Calculated properties

When the (11$\bar{2}$0) surface plane of trigonal indium gallium phosphide InGaP$_{2}$ (space group P3m1, trigonal) (4.0 Å thin film) is calculated with DFT-PBEsol, the valence band maximum below the vacuum level is 5.70 eV. When a nanosheet of monoclinic CaOBr (space group C2/m, monoclinic) (number of layers: 3) is calculated with HSE06+D3, the valence band maximum below the vacuum level is 8.30 eV. We ran HISS+SOC on a nanosheet of monoclinic cadmium tin bromide Cd$_{2}$SnBr$_{6}$ (space group C2/m, monoclinic) (number of layers: 2) and found that its valence band maximum below the vacuum level is 7.14 eV. When a film, in (110) orientation, of titanium rhodium arsenide TiRhAs (film thickness ~8 Å, plane indexed on the ordered lattice, P replacing the outermost As atoms) is calculated with HSE03, the valence band maximum below the vacuum level is 4.10 eV. When a film, in (010) orientation, of strontium metatantalate (slab thickness of about 8 Å, surface indexed in the ordered cell) is calculated with DFT (LDA), the valence band maximum below the vacuum level is 6.82 eV. When the (11$\bar{2}$0) surface plane of rhombohedral copper iridium sulfide CuIrS$_{2}$ (space group R$\bar{3}$m, rhombohedral) (14.3 Å thin film) is calculated with hybrid DFT (HSE06), the valence band maximum below the vacuum level is 5.76 eV. When a nanosheet of monoclinic cadmium mercury telluride CdHgTe$_{2}$ (space group P2$_{1}$/c, monoclinic) (number of layers: 3) is calculated with r2SCAN+D3(BJ), the valence band maximum below the vacuum level is 5.49 eV. When a sheet of CoSb2O3Br2 is calculated with PBEsol+U (remark: not the ground state), the valence band maximum below the vacuum level is 5.85 eV. We ran r2SCAN+D3(BJ)-ATM on the (010) surface plane of monoclinic magnesium cadmium zinc selenide MgCdZn$_{2}$Se$_{4}$ (space group Cm, monoclinic) (10.3 Å thin film) and found that its valence band maximum below the vacuum level is 6.06 eV. We ran HLE16 on the (010) surface plane of orthorhombic MgHg$_{2}$SSe$_{2}$ (space group Cmc2$_{1}$, orthorhombic) (7.3 Å thin film) and found that its valence band maximum below the vacuum level is 7.27 eV. When the (100) surface plane of orthorhombic lanthanum yttriate (9.1 Å thin film) is calculated with hybrid DFT (HSE06), the valence band maximum below the vacuum level is 6.05 eV. When a nanosheet of Bi$_{2}$Sb$_{2}$Te$_{3}$Se$_{3}$ is calculated with DFT-PBEsol, the valence band maximum below the vacuum level is 5.23 eV. When a sheet of BaBi2O4 (space group R-3m) (3 layers) is calculated with HISS, the valence band maximum below the vacuum level is 5.27 eV. When the (010) surface of IrP2 (space group P21/c) (14.5 Å film) is calculated with DFT (r2SCAN), the valence band maximum below the vacuum level is 5.10 eV. We ran DFT (r2SCAN) on the (101) surface plane of tetragonal Au$_{2}$ZnAt$_{4}$ (space group I$\bar{4}$2m, tetragonal) (5.7 Å thin film) and found that its valence band maximum below the vacuum level is 5.35 eV. We ran r2SCAN+D3(BJ)-ATM on the (010) surface plane of orthorhombic silver indium ditelluride (space group Pna2$_{1}$, orthorhombic) (9.1 Å thin film) and found that its valence band maximum below the vacuum level is 5.46 eV.